Calculated properties

formula; space group; theory; modulus of rigidity [GPa]; Young's modulus E [GPa]; observed
CeCo3Ni2; P6/mmm; DFT-r2SCAN; 41; 113; -
NaYMgF6; P3; DFT-r2SCAN; 45; 116; -
TlGeTe2; C2/c; r2SCAN+rVV10; 13; 34; -
Nb2NH; P6_3/mmc; DFT-r2SCAN; 107; 283; -
Na2Nb3B12; R-3m; DFT-PBE; 89; 224; -
NiPdAs; P-62m; r2SCAN+rVV10; 29; 82.4; -
Mg3NbB6; R3m; DFT-r2SCAN; 105; 254; -
SiO2; R-3; DFT-r2SCAN; 12; 27; "SiO2 (amorphous): shear modulus = 31.4 GPa (296 K); SiO2 (amorphous, fused quartz): Young's modulus = 70 GPa"
Hg3O2Cl2; P2_1/c; r2SCAN+rVV10; 15; 42; -
ScSbTe; P4/nmm; r2SCAN+rVV10; 35; 89; -
EuThIr4; F-43m; DFT-r2SCAN; 77; 205; -
VMn3; Fm-3m; DFT-r2SCAN; 65.4; 158; -
Re3PS3; P-1; DFT-r2SCAN; 44; 107; -
K2Ti5O8N2; Cm; r2SCAN+rVV10; 52; 131; -
Cs3Al2Cr4F21; Cmcm; r2SCAN+rVV10; 31; 76; -
CeGdAl2O6; Pmc2_1; DFT-PBE; 103.5; 260; -